Relaxed structures from a DFT study of the aqueous equilibrium [GeF(H2O)2]⁺ + F⁻ ⇌ [GeF2(H2O)] + H2O

They can include metastable forms and fragments. Learned potentials proposed many of the starting structures.

A dissolved species (2 F, 1 Ge, 2 H and 1 O atoms, singlet), relaxed in B3LYP-D4 in a continuum of water:
6
pbc="F F F"
Ge 0.441 0.5 -1.144
F -0.478 1.827 -0.251
F 1.9 0.642 -0.031
O -0.313 -0.972 0.235
H -0.346 -0.691 1.169
H -1.204 -1.305 0.022

A dissolved species (2 F, 1 Ge, 4 H and 2 O atoms, singlet), relaxed in B3LYP-D4 in a continuum of water:
9
pbc="F F F"
Ge 0.065 -0.203 0.448
F 0.841 1.342 -0.204
F -0.801 -0.576 -1.143
O 1.982 -1.231 -0.552
O -1.83 1.268 0.8
H 2.04 -1.067 -1.509
H -1.648 1.901 1.515
H -2.601 0.763 1.111
H 1.953 -2.199 -0.466

A dissolved species (2 F, 1 Ge, 4 H and 2 O atoms, singlet), relaxed in B3LYP-D4 in a continuum of water:
9
pbc="F F F"
Ge 0.061 0.305 -0.221
F 0.512 -1.462 -0.52
F -0.744 -0.037 1.406
O -2.082 -0.386 -1.079
O 2.081 0.298 1.12
H -2.07 -0.432 -2.05
H -2.761 0.279 -0.873
H 2.873 0.331 0.556
H 2.132 1.104 1.662

A dissolved species with 12 outer waters (2 F, 1 Ge, 26 H and 13 O atoms, singlet), relaxed in B3LYP-D4 in a continuum of water:
42
pbc="F F F"
Ge 3 0.138 1.379
F 3.655 -1.296 0.372
F 2.792 1.177 -0.194
O 1.152 -0.565 1.195
H 0.551 -0.546 2.028
H 0.563 -0.3 0.407
O 1.572 0.253 -2.502
H 1.675 0.773 -3.334
H 2.118 0.693 -1.82
O 1.849 1.676 -4.845
H 1.042 2.161 -5.079
H 2.009 1.091 -5.604
O -1.044 2.568 0.329
H -0.155 2.99 0.27
H -0.919 1.686 -0.09
O 0.241 -3.857 -0.91
H 1.001 -3.292 -1.215
H 0.52 -4.214 -0.053
O -1.881 -2.23 -0.605
H -1.135 -2.879 -0.726
H -2.57 -2.494 -1.232
O -0.466 0.082 -0.733
H 0.118 0.12 -1.529
H -1.044 -0.717 -0.816
O -4.021 0.404 2.429
H -3.255 1.01 2.574
H -4.469 0.75 1.643
O -2.564 -1.943 2.098
H -3.161 -1.16 2.139
H -2.358 -2.062 1.144
O 1.521 3.604 0.058
H 1.869 4.037 0.852
H 2.034 2.772 -0.018
O 2.311 -2.33 -1.789
H 2.008 -1.48 -2.182
H 2.829 -2.041 -1.009
O -0.464 -0.549 3.186
H -0.858 0.356 3.169
H -1.192 -1.128 2.84
O -1.724 1.882 2.828
H -1.708 2.651 3.418
H -1.441 2.211 1.928

A dissolved species with 12 outer waters (2 F, 1 Ge, 28 H and 14 O atoms, singlet), relaxed in B3LYP-D4 in a continuum of water:
45
pbc="F F F"
Ge -0.162 0.319 1.599
F -0.347 -1.519 1.955
F -0.53 0.794 3.348
O -2.191 0.346 1.229
O 3.267 1.692 1.048
H -2.552 1.29 1.158
H -2.434 -0.07 0.349
H 3.127 1.227 0.193
H 2.55 2.365 1.11
O -2.735 -3.283 -1.097
H -1.764 -3.247 -0.907
H -2.812 -3.708 -1.965
O 2.979 0.096 -1.235
H 3.486 0.286 -2.039
H 2.057 -0.117 -1.537
O -0.148 -2.776 -0.443
H 0.664 -3.344 -0.414
H -0.23 -2.409 0.463
O 2.191 -4.153 -0.198
H 2.574 -4.5 -1.018
H 2.766 -3.38 0.052
O 2.892 -0.454 2.687
H 3.028 0.385 2.175
H 3.509 -0.401 3.433
O 1.275 3.615 1.338
H 0.574 3.532 0.652
H 1.619 4.515 1.237
O -2.98 -0.591 -1.14
H -2.36 -0.323 -1.836
H -2.979 -1.586 -1.167
O -0.733 3.281 -0.587
H -0.526 2.463 -1.067
H -0.723 3.975 -1.266
O 0.435 -0.548 -1.945
H 0.2 -1.343 -1.403
H -0.115 0.167 -1.591
O -3.126 2.756 0.766
H -2.35 3.054 0.24
H -3.786 2.445 0.101
O 3.673 -1.986 0.482
H 3.491 -1.288 -0.188
H 3.417 -1.56 1.332
O -4.869 1.469 -0.96
H -4.299 0.68 -1.101
H -5.025 1.83 -1.845

A dissolved species (1 F, 1 Ge, 4 H and 2 O atoms, charge +1, singlet), relaxed in B3LYP-D4 in a continuum of water:
8
pbc="F F F"
Ge 0.818 -0.424 1.056
F 0.976 -1.86 -0.039
O -1.237 -0.48 0.688
O 1.11 0.786 -0.625
H -1.764 0.259 1.045
H 1.057 1.748 -0.471
H 0.582 0.6 -1.425
H -1.543 -0.629 -0.228

A dissolved species (1 F, 1 Ge, 8 H and 4 O atoms, charge +1, singlet), relaxed in B3LYP-D4 in a continuum of water:
14
pbc="F F F"
Ge -0.062 0.289 0.35
F -0.245 -0.768 -1.131
O -0.957 -1.646 1.372
O 2.089 -0.677 0.34
O 0.704 1.816 -1.28
O -2.284 0.865 -0.241
H -0.702 -1.743 2.304
H -0.684 -2.475 0.943
H 2.1 -1.616 0.086
H 2.511 -0.645 1.215
H 1.268 1.413 -1.961
H 1.237 2.534 -0.9
H -2.547 1.734 0.105
H -2.427 0.919 -1.201

A dissolved species (1 F, 1 Ge, 6 H and 3 O atoms, charge +1, singlet), relaxed in B3LYP-D4 in a continuum of water:
11
pbc="F F F"
Ge -0.189 -0.865 -0.556
F -0.976 -1.258 1.041
O 1.734 -1.475 0.573
O -2.144 0.279 -0.914
O 0.382 1.041 0.21
H 1.843 -1.123 1.474
H 2.561 -1.261 0.107
H -2.155 0.821 -1.722
H -2.441 0.87 -0.199
H 1.345 1.174 0.284
H 0.038 1.798 -0.298

A dissolved species with 12 outer waters (1 F, 1 Ge, 30 H and 15 O atoms, charge +1, singlet), relaxed in B3LYP-D4 in a continuum of water:
47
pbc="F F F"
Ge -1.14 -0.841 -1.492
F -1.991 -1.743 -0.099
O 0.571 -2.119 -0.832
O -3 0.561 -1.26
O -0.362 0.507 -0.216
H 0.626 -2.325 0.143
H 1.48 -1.819 -1.072
H -2.864 1.358 -1.825
H -3.101 0.897 -0.331
H 0.626 0.478 -0.008
H -0.583 1.474 -0.375
O -0.776 1.376 -4.676
H 0.12 1.739 -4.763
H -0.644 0.492 -4.296
O -1.249 -3.378 3.312
H -1.583 -2.472 3.12
H -1.912 -3.974 2.932
O 3.565 -3.21 1.081
H 2.633 -3.148 1.403
H 3.679 -4.132 0.808
O 0.943 -0.071 2.741
H 1.47 0.332 2.012
H 1.41 0.136 3.564
O -1.8 -0.743 2.432
H -1.812 -1.112 1.523
H -0.878 -0.429 2.557
O 3.234 -1.403 -0.926
H 3.488 -2.094 -0.26
H 3.903 -1.433 -1.626
O -0.733 3.08 -0.678
H -1.204 3.573 0.011
H -1.318 3.096 -1.478
O 2.061 3.231 -0.654
H 1.082 3.265 -0.749
H 2.407 3.352 -1.551
O 2.162 0.715 0.416
H 2.291 1.604 0.003
H 2.68 0.054 -0.102
O -2.294 2.706 -2.849
H -1.755 2.285 -3.567
H -2.889 3.337 -3.281
O 0.965 -2.654 1.784
H 0.233 -3.098 2.27
H 1.011 -1.756 2.191
O -3.255 1.385 1.349
H -2.73 0.706 1.836
H -2.767 2.213 1.476

A dissolved species with 12 outer waters (1 F, 1 Ge, 32 H and 16 O atoms, charge +1, singlet), relaxed in B3LYP-D4 in a continuum of water:
50
pbc="F F F"
Ge -0.507 -1.066 -0.035
F -0.744 -1.904 -1.652
O -1.081 -2.92 0.823
O 1.37 -1.747 0.091
O 0.469 0.842 -1.626
O -3.83 -0.31 -0.937
H -0.892 -2.916 1.809
H -2.073 -2.979 0.699
H 1.832 -1.976 -0.783
H 1.955 -1.095 0.618
H 1.066 0.527 -2.341
H 0.989 1.404 -1.006
H -3.952 0.34 -0.228
H -3.163 0.098 -1.54
O 2.669 -0.05 1.536
H 2.191 -0.202 2.386
H 2.336 0.819 1.2
O 1.598 2.226 0.447
H 0.725 2.386 0.868
H 2.071 3.091 0.43
O -2.017 0.883 -2.682
H -1.133 1.018 -2.254
H -2.321 1.766 -2.942
O -0.984 2.259 1.509
H -1.589 3.002 1.353
H -1.375 1.507 1.032
O -0.879 -0.595 -4.757
H -1.37 -0.052 -4.095
H -1.05 -0.17 -5.611
O -0.391 -2.859 3.388
H 0.158 -2.052 3.556
H -1.127 -2.802 4.016
O 2.503 -2.37 -2.173
H 2.256 -1.667 -2.826
H 3.471 -2.359 -2.134
O 1.66 -0.363 -3.804
H 2.248 0.056 -4.45
H 0.779 -0.462 -4.252
O -3.667 -2.832 0.177
H -4.314 -2.823 0.899
H -3.72 -1.93 -0.229
O -0.435 1.516 4.11
H -0.7 1.802 3.204
H -1.266 1.3 4.56
O 1.172 -0.633 3.789
H 0.578 0.15 3.949
H 1.705 -0.72 4.594
O 3.034 4.582 0.356
H 2.664 5.241 -0.253
H 3.081 5.042 1.21

A dissolved species (2 F, 1 Ge, 2 H and 1 O atoms, singlet), relaxed in B3LYP-D4 in a continuum of water:
6
pbc="F F F"
Ge 0.25 1.295 -0.039
F -1.59 1.245 -0.064
F 0.327 0.748 1.72
O 0.198 -0.76 -0.684
H 1.074 -1.151 -0.853
H -0.259 -1.377 -0.081

A dissolved species (2 F, 1 Ge, 4 H and 2 O atoms, singlet), relaxed in B3LYP-D4 in a continuum of water:
9
pbc="F F F"
Ge 0.019 0.257 -0.566
F 0.112 0.591 1.254
F -0.219 -1.559 -0.319
O 2.333 -0.335 -0.408
O -2.364 0.282 -0.271
H 2.56 -0.758 0.438
H 2.907 0.448 -0.458
H -2.634 -0.114 0.575
H -2.714 1.188 -0.245

A dissolved species (2 F, 1 Ge, 2 H and 1 O atoms, singlet), relaxed in B3LYP-D4 in a continuum of water:
6
pbc="F F F"
Ge -0.763 -0.185 -1.01
F -0.853 1.641 -0.791
F -1.928 -0.526 0.375
O 0.819 -0.157 0.477
H 1.086 -1.044 0.779
H 1.639 0.271 0.169

A dissolved species (2 F, 1 Ge, 2 H and 1 O atoms, singlet), relaxed in B3LYP-D4 in a continuum of water:
6
pbc="F F F"
Ge -0.789 -0.287 -0.967
F 0.818 -0.029 -1.828
F -0.341 -1.975 -0.384
O 0.197 0.47 0.815
H -0.351 0.416 1.619
H 0.466 1.404 0.744

A dissolved species with 12 outer waters (2 F, 1 Ge, 26 H and 13 O atoms, singlet), relaxed in B3LYP-D4 in a continuum of water:
42
pbc="F F F"
Ge 1.003 3.223 -1.359
F -0.829 3.482 -1.115
F 1.315 3.46 0.47
O 0.729 1.235 -1.111
H 1.542 0.668 -1.312
H 0.33 0.891 -0.228
O -2.973 1.782 -1.379
H -2.539 1.038 -1.848
H -2.26 2.451 -1.314
O -2.926 -3.284 0.567
H -3.416 -3.694 -0.162
H -2.138 -2.859 0.141
O -0.299 0.216 1.006
H 0.239 0.274 1.838
H -1.219 0.545 1.204
O -1.296 -0.189 -2.518
H -1.198 -0.315 -3.474
H -0.529 0.357 -2.241
O 3.108 2.069 2.023
H 2.511 2.591 1.449
H 3.662 1.54 1.399
O 1.289 0.432 3.192
H 2.012 0.999 2.81
H 1.717 -0.404 3.428
O 4.637 0.585 0.262
H 4.018 0.213 -0.411
H 5.04 -0.188 0.686
O -2.837 1.039 1.295
H -2.982 1.284 0.35
H -3.391 0.237 1.448
O 2.798 -0.307 -1.593
H 2.485 -1.244 -1.443
H 3.105 -0.271 -2.512
O 1.822 -2.762 -1.143
H 2.222 -3.196 -0.374
H 0.887 -2.568 -0.876
O -0.734 -2.028 -0.495
H -0.551 -1.301 0.151
H -0.999 -1.536 -1.304
O -4.309 -1.253 1.784
H -5.193 -1.211 1.388
H -3.855 -2.002 1.322

A dissolved species with 12 outer waters (2 F, 1 Ge, 28 H and 14 O atoms, singlet), relaxed in B3LYP-D4 in a continuum of water:
45
pbc="F F F"
Ge -0.628 0.977 -2.415
F -0.822 1.531 -0.609
F -0.927 -0.814 -2.022
O 1.459 0.502 -1.882
O -3.111 0.92 -2.319
H 1.576 0.153 -0.946
H 2.01 1.335 -1.933
H -3.437 0.463 -1.502
H -3.474 1.818 -2.271
O -3.955 -0.417 -0.071
H -3.834 0.165 0.721
H -4.902 -0.622 -0.101
O -0.732 -0.072 1.567
H -1.237 -0.915 1.408
H -0.833 0.465 0.751
O -2.175 -2.301 1.066
H -1.622 -2.739 0.375
H -2.868 -1.808 0.576
O 1.183 3.273 0.35
H 0.442 2.701 0.07
H 1.666 2.739 1.029
O 2.514 -1.852 -2.971
H 3.421 -1.709 -3.279
H 2.191 -0.962 -2.702
O 2.531 1.679 2.164
H 1.823 1.537 2.836
H 2.502 0.86 1.627
O 2.197 -3.032 -0.526
H 2.427 -2.702 -1.432
H 2.854 -3.709 -0.306
O 1.823 -0.529 0.556
H 2.008 -1.469 0.326
H 0.937 -0.516 0.985
O -0.56 -3.287 -0.952
H -0.655 -2.437 -1.428
H 0.394 -3.32 -0.72
O 2.706 2.868 -1.865
H 2.222 3.123 -1.035
H 3.645 2.859 -1.624
O 0.31 1.2 3.776
H 0.44 0.556 4.488
H -0.132 0.697 3.053
O -3.291 1.134 2.098
H -2.378 0.781 2.152
H -3.709 0.879 2.935
